Formula, Space group, Case, Functional, Decrease in cell volume on removing the least strongly bound Li atom [Å^3], M_tot(cell with one Li atom removed) − M_tot(pristine cell) [μ_B]
KLi₂BO₃, Pmmn, element: Li, r2SCAN, -2.8, 1